Computed values

[r2SCAN meta-GGA] orthorhombic LuIrGe (Pnma, no. 62): bulk modulus B_0 = 157 GPa
[r2SCAN+rVV10] orthorhombic BaSi2O2N2 (Pbcn, no. 60): bulk modulus B_0 = 110 GPa
[r2SCAN+rVV10] tetragonal Sr5Bi2O2 (P4/mmm, no. 123): bulk modulus B_0 = 48 GPa
[r2SCAN+rVV10] tetragonal Pd5PbSe2 (I4/mmm, no. 139): bulk modulus B_0 = 59 GPa
[r2SCAN meta-GGA] Nb11Ga4 (P2/m): bulk modulus B_0 = 171 GPa
[r2SCAN+rVV10] tetragonal ScB4 (P4/mbm, no. 127): bulk modulus B_0 = 185 GPa
[r2SCAN+rVV10] tetragonal MgBeSi2As4 (I-4, no. 82): bulk modulus B_0 = 75 GPa
[r2SCAN+rVV10] tetragonal Na2HgO2 (I4/mmm, no. 139): bulk modulus B_0 = 54 GPa
[r2SCAN meta-GGA] CuBe2GaTe4 (I-42m): bulk modulus B_0 = 57 GPa
[r2SCAN meta-GGA] SmPd2Si (Pnma): bulk modulus B_0 = 130 GPa
[r2SCAN+rVV10] triclinic KSbSe2 (P-1, no. 2): bulk modulus B_0 = 21 GPa
[r2SCAN meta-GGA] tetragonal Y4TaN5 (I4, no. 79): bulk modulus B_0 = 168 GPa
[r2SCAN meta-GGA] tetragonal La2Pt3CuSi4 (P-4m2, no. 115): bulk modulus B_0 = 144 GPa
[r2SCAN+U+rVV10] PbTiO3 (R-3): bulk modulus B_0 = 47 GPa; vs measured: PbTiO3 (P4mm): bulk modulus 81.56 GPa
[r2SCAN meta-GGA] tetragonal YHfSn (P4/nmm, no. 129): bulk modulus B_0 = 82 GPa
[r2SCAN meta-GGA] LiIn3As2S2 (P-4m2): bulk modulus B_0 = 47 GPa
[r2SCAN meta-GGA] SrMg2Sb2 (P-3m1): bulk modulus B_0 = 41 GPa
[r2SCAN meta-GGA] monoclinic LiTa3O8 (P2, no. 3): bulk modulus B_0 = 140 GPa
[r2SCAN meta-GGA] Zr2BeSi (Amm2): bulk modulus B_0 = 135 GPa
[r2SCAN meta-GGA] orthorhombic SrCaGe (Pnma, no. 62): bulk modulus B_0 = 36 GPa
[r2SCAN meta-GGA] LaRh2Al3 (P6/mmm): bulk modulus B_0 = 125 GPa
[r2SCAN meta-GGA] cubic V6PdGe (Pm-3, no. 200): bulk modulus B_0 = 158 GPa
[r2SCAN+rVV10] orthorhombic Bi3GeS6 (Cmc21, no. 36): bulk modulus B_0 = 53 GPa
[r2SCAN meta-GGA] monoclinic AgAuS2 (C2/m, no. 12): bulk modulus B_0 = 32 GPa
[r2SCAN meta-GGA] Cu2MgSnSe4 (I-4): bulk modulus B_0 = 59 GPa
[r2SCAN+rVV10] monoclinic BiScTe3 (P21/m, no. 11): bulk modulus B_0 = 32 GPa
[r2SCAN meta-GGA] orthorhombic La2Al2Sn (Cmcm, no. 63): bulk modulus B_0 = 62 GPa
[r2SCAN+rVV10] orthorhombic ScCrGe2 (Pbam, no. 55): bulk modulus B_0 = 99 GPa
[r2SCAN+rVV10] trigonal SrMg2Bi2 (P-3m1, no. 164): bulk modulus B_0 = 38 GPa
[r2SCAN meta-GGA] tetragonal SmZrPt6 (P4/mmm, no. 123): bulk modulus B_0 = 204 GPa
[r2SCAN meta-GGA] TaRu3 (Pm-3m): bulk modulus B_0 = 299 GPa
[r2SCAN+rVV10] tetragonal CaZnGa3 (I-4m2, no. 119): bulk modulus B_0 = 68 GPa